Computed values

Mg$_{2}$CdZnS$_{4}$ (space group Cm, monoclinic), R3m ordering | DFT-PBEsol (remark: doubtful: it relaxed to a cell whose proportions differ from the given one's by over 8%) | calculated band gap E$_{g}$ 1.87 eV
SnPtTe$_{4}$ (space group C2/m, monoclinic) | r2SCAN+rVV10 | theoretical density 7.851 g cm⁻³ | mean nearest-neighbour (NN) spacing 2.746 Å | unit cell dimension a 12.37 Å | cell length b 4.082 Å | c-axis lattice parameter 7.028 Å | conventional unit cell angle β 100.7 deg
TiCo (space group Pm-3m, cubic) | rev-vdW-DF2 | net magnetization 0.33 Bohr magnetons per atom
FeNiMn2O6 (space group R3), on the lattice of FeNiTi2O6 | DFT-HSE06 | net magnetization 1.20 Bohr magnetons per atom
LaY$_{2}$Lu$_{3}$O$_{9}$ (space group Cm, monoclinic) | mBJ | CBM effective mass 2.09 m₀
FePtNi$_{2}$ (space group P4/mmm, tetragonal) | DFT-PBEsol | element-resolved orbital moment for the most magnetic element 0.074 Bohr magnetons | ν$_{VRH}$ 0.301 | polycrystalline longitudinal sound velocity 5.420 km/s | transverse acoustic velocity v$_{T}$ in polycrystalline form 2.893 km/s | Debye temperature from elastic wave velocities 420.9 K
Fe$_{6}$PtPd (space group C2/m, monoclinic), C2/m ordering | MACE-MPA-0 (machine-learned potential) | Debye temperature from elastic wave velocities 290.5 K
PbLaFeSnO$_{6}$ (space group Pc, monoclinic) | DFT-HSE06 (remark: not the ground state) | mean Pb-site bond distance (CN = 8) 2.709 Å
PtFe5 (space group C2/m), spins ferromagnetic | DFT (LDA) (remark: doubtful: it includes the strain energy of another functional's geometry) | formation energy per atom 0.03 eV atom⁻¹
LaScP2 (space group R-3m) | SCAN+rVV10 (remark: doubtful: it includes the strain energy of another functional's geometry) | formation energy per atom -1.68 eV atom⁻¹
TiBiO$_{3}$ (space group Pm-3m, cubic) | SevenNet-0 (machine-learned potential) (remark: without LO-TO splitting) | ω$_{max}$(Γ) 513 cm⁻¹
Au$_{5}$Cu$_{3}$ (space group I4mm, tetragonal) | DFT-r2SCAN (remark: doubtful: two programs disagree under PBEsol) | average volume per atom 15.4 A^3/atom